Computed values

ZnNi2Mn (space group Fm-3m, No. 225), (110) facet, slab: large | RPBE | C adsorption energy (RPBE): 1.75 eV | O adsorption energy (RPBE): -0.24 eV | RPBE adsorption energy difference E_ads(C) − E_ads(O): 1.99 eV
Ca17PbO18 (space group P4/mmm) | DFT-HSE06 | calculated band-gap energy (incl. SOC): 2.76 eV | crystallographic density D_x: 3.86 g cm⁻³ | E_compound − E_competing phases: 24 meV atom⁻¹
TiScSi (space group P4/nmm, No. 129) | DFT-r2SCAN (remark: the magnetic order is undecided) | largest site-resolved magnetic moment: 0.61 Bohr magnetons | J_s: 0.11 T | unsigned degree of spin polarisation at E_F: 39 % | energy by which FM order is favored over the best competing order: 0.8 meV per magnetic atom
Na3AuO3 (space group P42/mnm) | DFT-r2SCAN | V/N: 14.1 A^3/atom
Nb3Ag2S6 (space group Cmc2_1, No. 36), (001) facet, same facet, different termination | DFT-r2SCAN | specific surface energy: 0.65 J m⁻²
Ca2MnWO6 (space group P21/c) | r2SCAN+U | bulk modulus B_0: 145 GPa
Hf2NaN3 (space group P-3m1, No. 164) | DFT-PBEsol | V/N: 12.4 A^3/atom
MgYNdSiO6 (space group P2_1, No. 4) | DFT-r2SCAN | V/N: 10.6 A^3/atom
TiGeF6 (space group R3) | DFT-r2SCAN | formation enthalpy: -3.07 eV per atom
Heusler GaTiFe2 | DFT-r2SCAN | crystallographic density D_x: 7.19 g cm⁻³ | E_compound − E_competing phases: 103 meV atom⁻¹ | E_coh: 4.40 eV per atom | density of states at the Fermi level: 1.41 per eV per atom
MgSiP2 (space group P-4m2, No. 115) | DFT-r2SCAN | formation enthalpy: -0.43 eV per atom
TaZr5C6 (space group C2/c, No. 15) | DFT-r2SCAN | crystallographic density D_x: 7.74 g cm⁻³ | E_compound − E_competing phases: -6 meV atom⁻¹ | E_coh: 7.82 eV per atom | density of states at the Fermi level: 0.17 per eV per atom